First-principles data

Calculations on F out-diffusion at Si-terminated Mo3Si(110) (least strongly bound atom of the F adlayer (10.3 nm⁻², 7 per cell), from its lowest-energy site within 2.15 Å below the surface to its lowest-energy adsorption site, other adatoms remaining on the surface) with rev-vdW-DF2 + harmonic transition-state theory (remark: not checked against measurements; the saddle leads to a state with another adatom moved) yield a log10 of the rate constant in s⁻¹ (200 °C) of 10.7, a log10 of the rate constant in s⁻¹ (300 °C) of 11.1 and a log10 of the rate constant in s⁻¹ (400 °C) of 11.4.
With BEEF-vdW + harmonic transition-state theory on rescaled rev-vdW-DF2 geometries and vibrations, we obtain for S out-diffusion at Si-terminated NiSi2(111) (areal density 2.0 S atoms/nm², from the strongest binding site no more than 2.58 Å below the surface to the strongest one on it) (remark: not checked against measurements; a host atom moved far off its site; metastable, as a structure with a displaced host atom lies lower; the saddle leads to a state with a displaced host atom) a log10 of the rate constant in s⁻¹ (200 °C) of 12.0, a log10 of the rate constant in s⁻¹ (300 °C) of 12.2 and a log10 of the rate constant in s⁻¹ (400 °C) of 12.3.
With r2SCAN+rVV10 + harmonic transition-state theory on rescaled rev-vdW-DF2 geometries and vibrations, we obtain for N out-diffusion at the Si-terminated tetragonal WSi2(112) surface (least strongly bound atom of the N adlayer (4.8 nm⁻², 4 per cell), from its lowest-energy site within 2.15 Å below the surface to its lowest-energy adsorption site, other adatoms remaining on the surface) (remark: not checked against measurements; the saddle leads to a state with a displaced host atom) a log10 of the rate constant in s⁻¹ (200 °C) of 10.0, a log10 of the rate constant in s⁻¹ (300 °C) of 10.5 and a log10 of the rate constant in s⁻¹ (400 °C) of 10.9.
With r2SCAN+rVV10 + harmonic transition-state theory on rescaled rev-vdW-DF2 geometries and vibrations, we obtain for inward hopping of H atoms at the NiSi(010) surface with Ni/Si termination (axes b < a < c, the most weakly bound atom of an adsorbed layer of 10.4 H atoms/nm² (6 per cell), with the others left on the surface, from its most stable site on the surface to that up to 2.15 Å deep, no tunneling) (remark: not checked against measurements) a log10 of the rate constant in s⁻¹ (200 °C) of 0.0, a log10 of the rate constant in s⁻¹ (300 °C) of 2.3 and a log10 of the rate constant in s⁻¹ (400 °C) of 3.9.
Calculations on B migration at Cu(110) (toward the bulk) (from the most stable adsorbed state of B to its most stable absorbed state at depth ≤ 2.15 Å, at 1.8 atoms/nm²) with rev-vdW-DF2 + harmonic transition-state theory (remark: not checked against measurements; the saddle leads to a state with a displaced host atom) yield a log10 of the rate constant in s⁻¹ (200 °C) of 10.4, a log10 of the rate constant in s⁻¹ (300 °C) of 10.8 and a log10 of the rate constant in s⁻¹ (400 °C) of 11.1.
With transition-state theory on r2SCAN+rVV10, we obtain for the reaction Ge-S + NH3 → Ge-NH2 + H-S of one molecule with one Ge-S bond in GeS2 (amorphous) (attack on Ge bonded to 4 S, cleaving one typical 2.22 Å bond to S that bridges 2 Ge at 100°) (remark: not checked against measurements; a learned potential made the glass; other bonds change too; may be several orders of magnitude too high; the highest of 2 saddles; includes the molecule's move from another atom, where it may react more easily; no tunnelling or back reaction) a log10 of the rate constant in s⁻¹ (once the molecule is beside the bond, 25 °C) of -7.2.
With transition-state theory on r2SCAN+rVV10, we obtain for the reaction Si-C + CH3OH → Si-OCH3 + H-C of one molecule with one Si-C bond in organosilicate glass (SiCOH) with CH2 as a quarter of its bridges (modelled as Si32C16O48H32) (at one 1.88 Å bond picked as typical, with the attacked Si bonded to 2 O and 2 C, and the leaving C to 2 H and 2 Si at angles of 107°, 108° and 118° to the bond) (remark: not checked against measurements; the glass is a bond-switching model; may be several orders of magnitude too high; no tunnelling or back reaction) a log10 of the rate constant in s⁻¹ (once the molecule is beside the bond, 25 °C) of -28.0 and a log10 of the rate per bond in s⁻¹ (in equilibrium with the gas at 1 bar, 25 °C) of -28.0.
With rev-vdW-DF2 + harmonic transition-state theory, we obtain for outward diffusion of O at the Al-terminated γ-TiAl(110) surface (indices of the four-atom cell, the most weakly bound atom of an adsorbed layer of 10.2 O atoms/nm² (7 per cell), with the others left on the surface, from its most stable site 2.15 to 5 Å deep to that up to 2.15 Å deep) (remark: not checked against measurements) a log10 of the rate constant in s⁻¹ (200 °C) of 2.8, a log10 of the rate constant in s⁻¹ (300 °C) of 4.6 and a log10 of the rate constant in s⁻¹ (400 °C) of 5.9.
Calculations on outward migration of oxygen at the Si/Ti-terminated (0001) surface of Ti5Si3 (least strongly bound atom of the O adlayer (4.2 nm⁻², 2 per cell), from its lowest-energy site within 2.15 Å below the surface to its lowest-energy adsorption site, other adatoms remaining on the surface) with r2SCAN+rVV10 + harmonic transition-state theory on rescaled rev-vdW-DF2 geometries and vibrations (remark: not checked against measurements; the slab may have a lower magnetic state; the saddle leads to a state with another adatom moved) yield a log10 of the rate constant in s⁻¹ (200 °C) of -17.2, a log10 of the rate constant in s⁻¹ (300 °C) of -12.0 and a log10 of the rate constant in s⁻¹ (400 °C) of -8.3.
Calculations on H in-diffusion at Al-terminated NiAl(100) (deeper penetration, 0–2.15 Å → 2.15–4.3 Å, of the weakest-bound H from a 10.6 nm⁻² layer (7 per cell), most stable site to most stable site, other adatoms kept on the surface, no tunneling correction) with r2SCAN+rVV10 + harmonic transition-state theory on rescaled rev-vdW-DF2 geometries and vibrations (remark: not checked against measurements) yield a log10 of the rate constant in s⁻¹ (200 °C) of 4.0, a log10 of the rate constant in s⁻¹ (300 °C) of 5.6 and a log10 of the rate constant in s⁻¹ (400 °C) of 6.8.
Calculations on inward diffusion of F at the Mo(100) surface (1.3 F atoms/nm², from its most stable site on the surface to that up to 2.15 Å deep) with rev-vdW-DF2 + harmonic transition-state theory (remark: not checked against measurements) yield a log10 of the rate constant in s⁻¹ (200 °C) of -47.2, a log10 of the rate constant in s⁻¹ (300 °C) of -36.9 and a log10 of the rate constant in s⁻¹ (400 °C) of -29.6.
Calculations on the reaction Si-O + HBr → Si-Br + H-O of one molecule with one Si-O bond in amorphous SiOCN (hydrogen content 11 at.%, cell composition Si40O40N18C10H14) (single typical site: bond length 1.64 Å, Si under attack with 2 O and 2 C neighbors, departing O with 2 Si neighbors and a bond angle of 120°) with transition-state theory on r2SCAN+rVV10 (remark: not checked against measurements; the glass is a bond-switching model; may be several orders of magnitude too high; rough, as the saddle's unstable mode wasn't resolved; a higher saddle may lie on the way; no tunnelling or back reaction) yield a log10 of the rate constant in s⁻¹ (once the molecule is beside the bond, 25 °C) of -8.5 and a log10 of the rate per bond in s⁻¹ (in equilibrium with the gas at 1 bar, 25 °C) of -32.2.
With transition-state theory on r2SCAN+rVV10, we obtain for the reaction Ge-Se + H2S → Ge-SH + H-Se of one molecule with one Ge-Se bond in amorphous GeSe2 (at one 2.39 Å bond picked as typical, with the attacked Ge bonded to 4 Se, and the leaving Se to 2 Ge at an angle of 80° to the bond) (remark: not checked against measurements; a learned potential made the glass; may be several orders of magnitude too high; no tunnelling or back reaction) a log10 of the rate constant in s⁻¹ (once the molecule is beside the bond, 25 °C) of -0.1 and a log10 of the rate per bond in s⁻¹ (in equilibrium with the gas at 1 bar, 25 °C) of -15.7.
Calculations on N migration at Nb(110) (toward the bulk) (from the most stable adsorbed state of N to its most stable absorbed state at depth ≤ 2.15 Å, at 1.6 atoms/nm²) with RPBE + harmonic transition-state theory on rescaled rev-vdW-DF2 geometries and vibrations (remark: the same calculation in rev-vdW-DF2 missed its lab check) yield a log10 of the rate constant in s⁻¹ (200 °C) of -0.3, a log10 of the rate constant in s⁻¹ (300 °C) of 2.0 and a log10 of the rate constant in s⁻¹ (400 °C) of 3.6.
Calculations on the reaction W-O + H2O → W-OH + H-O of one molecule with one W-O bond in WO3 (amorphous) (local geometry of one site selected for a low transition state: W–O 1.76 Å, W–O–W 126°, 5 O nearest neighbours at the attacked W, 2 W at the leaving O) with transition-state theory on r2SCAN+rVV10 (remark: not checked against measurements; a learned potential made the glass; other bonds change too; its cells are open ones, with large voids; may be several orders of magnitude too high; the search is unsure in glasses with a metal; no tunnelling or back reaction) yield a log10 of the rate constant in s⁻¹ (once the molecule is beside the bond, 25 °C) of 8.3 and a log10 of the rate per bond in s⁻¹ (in equilibrium with the gas at 1 bar, 25 °C) of 8.3.
Calculations on outward diffusion of B at the Al/Rh-terminated RhAl(110) surface (1.3 B atoms/nm², from its most stable site up to 2.15 Å deep to that on the surface) with rev-vdW-DF2 + harmonic transition-state theory (remark: not checked against measurements; run without spin, though it may be magnetic) yield a log10 of the rate constant in s⁻¹ (200 °C) of 10.7, a log10 of the rate constant in s⁻¹ (300 °C) of 11.1 and a log10 of the rate constant in s⁻¹ (400 °C) of 11.4.